[binary-encounter-Bethe (BEB) theory on Hartree-Fock orbitals with an ωB97M-V threshold] gaseous SiH3Br, name: bromosilane (remark: not checked against measurements): electron-impact total ionization cross section (TICS) at 100 eV = 7.79 Å², electron-impact total ionization cross section (TICS) at 200 eV = 5.76 Å², electron-impact total ionization cross section (TICS) at 500 eV = 3.20 Å², electron-impact total ionization cross section (TICS) at 1000 eV = 1.89 Å²
[binary-encounter-Bethe (BEB) theory on Hartree-Fock orbitals with an ωB97M-V threshold] gaseous AlH3(NH3), name: amminetrihydridoaluminium (remark: not checked against measurements): electron-impact total ionization cross section (TICS) at 100 eV = 7.17 Å², electron-impact total ionization cross section (TICS) at 200 eV = 5.36 Å², electron-impact total ionization cross section (TICS) at 500 eV = 3.01 Å², electron-impact total ionization cross section (TICS) at 1000 eV = 1.80 Å²
[binary-encounter-Bethe (BEB) theory on Hartree-Fock orbitals with an ωB97M-V threshold] gaseous TiF4(OMe2), name: (dimethyl ether)tetrafluorotitanium (remark: not checked against measurements; Hartree-Fock's electronic state may differ from DFT's): electron-impact total ionization cross section (TICS) at 100 eV = 12.7 Å², electron-impact total ionization cross section (TICS) at 200 eV = 11.5 Å², electron-impact total ionization cross section (TICS) at 500 eV = 7.44 Å², electron-impact total ionization cross section (TICS) at 1000 eV = 4.70 Å²
[binary-encounter-Bethe (BEB) theory on Hartree-Fock orbitals with an ωB97M-V threshold] gaseous TaCl5(SMe2), name: pentachloro(dimethyl sulfide)tantalum (remark: not checked against measurements; Hartree-Fock's electronic state may differ from DFT's): electron-impact total ionization cross section (TICS) at 100 eV = 26.5 Å², electron-impact total ionization cross section (TICS) at 200 eV = 20.7 Å², electron-impact total ionization cross section (TICS) at 500 eV = 12.0 Å², electron-impact total ionization cross section (TICS) at 1000 eV = 7.21 Å²
[binary-encounter-Bethe (BEB) theory on Hartree-Fock orbitals with an ωB97M-V threshold] gaseous SiCl3(OAc), name: (acetato)trichlorosilane (remark: not checked against measurements): electron-impact total ionization cross section (TICS) at 100 eV = 17.1 Å², electron-impact total ionization cross section (TICS) at 200 eV = 13.9 Å², electron-impact total ionization cross section (TICS) at 500 eV = 8.24 Å², electron-impact total ionization cross section (TICS) at 1000 eV = 5.02 Å²
[binary-encounter-Bethe (BEB) theory on Hartree-Fock orbitals with an ωB97M-V threshold] gaseous GeF4(PH3), name: tetrafluoro(phosphine)germanium (remark: not checked against measurements): electron-impact total ionization cross section (TICS) at 100 eV = 9.84 Å², electron-impact total ionization cross section (TICS) at 200 eV = 8.65 Å², electron-impact total ionization cross section (TICS) at 500 eV = 5.53 Å², electron-impact total ionization cross section (TICS) at 1000 eV = 3.47 Å²
[binary-encounter-Bethe (BEB) theory on Hartree-Fock orbitals with an ωB97M-V threshold] gaseous NbOBr3, name: tribromooxoniobium (remark: not checked against measurements; Hartree-Fock's electronic state may differ from DFT's): electron-impact total ionization cross section (TICS) at 100 eV = 14.9 Å², electron-impact total ionization cross section (TICS) at 200 eV = 11.7 Å², electron-impact total ionization cross section (TICS) at 500 eV = 6.78 Å², electron-impact total ionization cross section (TICS) at 1000 eV = 4.10 Å²
[binary-encounter-Bethe (BEB) theory on Hartree-Fock orbitals with an ωB97M-V threshold] gaseous GaF3(PMe3), name: trifluoro(trimethylphosphine)gallium (remark: not checked against measurements): electron-impact total ionization cross section (TICS) at 100 eV = 15.6 Å², electron-impact total ionization cross section (TICS) at 200 eV = 13.5 Å², electron-impact total ionization cross section (TICS) at 500 eV = 8.54 Å², electron-impact total ionization cross section (TICS) at 1000 eV = 5.38 Å²